First-principles data

DFT-HSE06 predicts that a (100)-oriented ordered AlP0.4Sb0.6 surface (Imm2) (8.3-Å-thick slab) has a calculated smallest valence-to-conduction band gap at the same k-point of 1.644 eV.

DFT-PBEsol gives HfTa3V8 (P3m1) an electronic DOS in a window of about ±0.4 eV centered on the Fermi energy of 1.163 states/eV per atom, an arithmetic mean of the Voigt and Reuss shear moduli of 39.29 GPa, an E_Hill of 110.6 GPa, a C11 of 252.1 GPa, a C12 of 180.4 GPa and a C13 of 162.8 GPa.

PET-OMat-S (machine-learned potential) predicts that the neutral Ag vacancy (site 1 of 7) in Ag14GaSn (Amm2) (32-atom host supercell, chemical potentials taken from the elemental phases) has a formation energy E_f of 0.83 eV.

vdW-DF-cx gives KRb3Cd2Cl4Br4 (Amm2) (remark: doubtful: it includes the strain energy of another functional's geometry) a formation energy from the elements of -1.84 eV/atom.

HISS predicts that C substituting for N (site 1 of 8) in W5Cr3N8 (P3m1) (4.17% C) has a M_tot per cell of 17.65 μB and a maximum local spin moment of 2.286 μB.

DFT-r2SCAN predicts that HfZr3Pd4Ge4 (Pm) has a mean atomic volume of 17.0 Å^3/atom.

MACE-MPA-0 (machine-learned potential) predicts that La4AgPdNi6As8 (I-42m) has an arithmetic mean of the Voigt and Reuss shear moduli of 40.30 GPa, an E_Hill of 106.5 GPa, a highest Γ-point phonon frequency of the simulation cell of 207.4 1/cm, a mixing enthalpy with respect to P-4m2 La2PdNi3As4 and P-4m2 La2AgNi3As4 of 1.385 meV atom⁻¹, a Poisson's ratio νH in the Hill approximation of 0.321 and a longitudinal sound speed in the polycrystalline material of 4.406 km s⁻¹.

DFT-r2SCAN gives substitutional Sn on the Bi site in Sr2ZnPBi (P-1) (substituted fraction x = 1/6) a unit-cell edge length a of 4.439 angstrom, a lattice constant b of 7.694 angstrom, a c-axis length of 9.528 angstrom, a mean dopant–neighbour distance over the 2 closest atoms of 2.642 angstrom and a ΔV/V (per-atom volumes) of -0.188 %.

DFT-r2SCAN gives a (001)-oriented dipotassium hexabromoosmate surface (C2/m) (17.8-Å-thick slab) a maximum local spin moment of 1.405 μB.

DFT-r2SCAN predicts that Ca2Pt3CuGa4 (P-4m2) has an electronic DOS in a window of about ±0.4 eV centered on the Fermi energy of 0.462 states/eV per atom.

LC-ωPBE predicts that substitutional I on the Br site (3-fold site) in ordered Cs0.6Li0.4Br (Cm) (substituted fraction x = 1/15) has a calculated widest DOS gap near the Fermi level EF of 9.975 eV and a calculated energy gap between occupied and unoccupied states of 9.975 eV.

DD-RSH-CAM gives SrCaZnP2 (Cmc21) a calculated widest DOS gap near the Fermi level EF of 1.625 eV and a calculated energy gap between occupied and unoccupied states of 1.625 eV.